Calculated properties

| Compound | System | Functional | Remark | Closest Cl···Ti contact, Cl of the molecule to Ti of the surface [angstrom] | Closest O···Ti contact, O of the molecule to Ti of the surface [angstrom] | Precursor Mo height above the top non-hydrogen atom of the undisturbed layer [angstrom] | Total Bader charge of the adsorbed molecule [e] |
|---|---|---|---|---|---|---|---|
| bare TiN(100) | MoO2Cl2 adsorbed on a full inhibitor layer of pyrrole (bound by pyrrole → C4H4N* + ½ H2; 3.9 per nm²), 1.78 nm² cell | r²SCAN+rVV10 | the inhibitors move aside, over an unknown barrier | 2.50 | 1.90 | -1.3 | -1.20 |